Calculated properties

Task: estimate the HSE06 on r2SCAN+rVV10 geometries result for a free-standing (001) film of 6 cation layers cut from polar orthorhombic (Pca21) Hf0.5Zr0.5O2 (polar axis c, Hf and Zr in alternate planes, with 1 HCl taken up on each face per 26 Å² cell, faces named by its polarization as cut) (remark: not checked against measurements; the film left that phase as it relaxed, and what it became depends on the search).
Answer: slab energy in excess of the bulk crystal and free HCl at 0 K, divided by the total area of both surfaces 0.235 J m⁻² and energy above the monoclinic bulk (space group P21/c), with HCl referenced to the free molecule at 0 K 131.9 meV per cation

Task: estimate the LDA on r2SCAN+rVV10 geometries result for a free-standing (111) film of 5 cation layers cut from cubic (Fm-3m) HfO2 (with 2 × (O replaced by 2 F) on each face per 44 Å² cell) (remark: not checked against measurements; the film left that phase as it relaxed, and what it became depends on the search).
Answer: slab excess energy over the bulk crystal and isolated HF and H₂O at 0 K, divided by the combined area of both faces -0.361 J m⁻², ΔE vs. bulk m-phase (P21/c) and free HF and H₂O at 0 K 66.7 meV per cation and absolute difference in E_vac between the top and bottom surfaces 0.00 eV

Task: estimate the HSE06 on r2SCAN+rVV10 geometries result for a free-standing (101) slab of polar orthorhombic (Pca21) ZrO₂ with 5 cation layers (polar axis: c, adsorbates: none) (remark: not checked against measurements; includes the effect of the field from its faces' net charge; it may have no barrier to the lower form; only metastable).
Answer: slab energy in excess of the bulk crystal divided by the total area of both surfaces 1.678 J m⁻² and total energy relative to the bulk m-phase (P21/c) 839.3 meV per cation

Q: What does r2SCAN+rVV10 give for a free-standing rock-salt (Fm-3m) GaN(110) slab with 12 cation layers (bare surfaces) (remark: not checked against measurements; the film's outer layers changed phase; it may have no barrier to the lower form; only metastable)?
A: The slab energy in excess of the bulk crystal divided by the total area of both surfaces is 1.867 J m⁻².